First-principles data

We ran GGA-PBEsol on a neutral Sc vacancy (next to 1 Bi, 2 Ge and 3 Te) in Sc8Ge3BiTe4 (R-3m) (32-atom cell) and found that its D(E) averaged from about 0.4 eV below to about 0.4 eV above E_F is 0.327 states/eV per atom.
We ran r²SCAN on a Ge(Si) center in YCo2Si2 (No. 139) (10% Ge-doped) and found that its D(E) averaged from about 0.4 eV below to about 0.4 eV above E_F is 0.541 states/eV per atom.
We ran SCAN+rVV10 on Mg15Sc (No. 187) and found that its D(E) averaged from about 0.4 eV below to about 0.4 eV above E_F is 0.471 states/eV per atom.
When a S(N) center in HfTiN (No. 156) (1 out of 9) is calculated with HSEsol, the D(E) averaged from about 0.4 eV below to about 0.4 eV above E_F is 0.445 states/eV per atom.
We ran r²SCAN+SOC on a neutral Zr vacancy (11-fold site) in Zr6PdTe2 (P31m) (27-atom cell) and found that its D(E) averaged from about 0.4 eV below to about 0.4 eV above E_F is 0.706 states/eV per atom.
When a neutral v(Ca) center in CaZn2AlSi (No. 119) (25-site supercell) is calculated with r²SCAN, the D(E) averaged from about 0.4 eV below to about 0.4 eV above E_F is 0.256 states/eV per atom.
When Y3ScSb3Te (No. 38) is calculated with SG4, the D(E) averaged from about 0.4 eV below to about 0.4 eV above E_F is 0.318 states/eV per atom.
When MgLuScB6 (No. 187) is calculated with TM, the D(E) averaged from about 0.4 eV below to about 0.4 eV above E_F is 0.249 states/eV per atom and the formation energy referenced to the P6/mmm phases of MgSc2B6 and MgLu2B6 is 4.780 meV per atom.